Calculated properties

[r2SCAN] orthorhombic WRu3 (Imm2), ε_[001] = -1.5%, uniaxial: calculated electronic band gap = 0.00 eV
[HSEsol] monoclinic SnSi2O6 (C2): calculated electronic band gap = 5.13 eV
[r2SCAN] CsVBr6 (F-43m): calculated electronic band gap = 0.56 eV
[AM05] tetragonal CaPtN (P4_2/mmc): calculated electronic band gap = 0.00 eV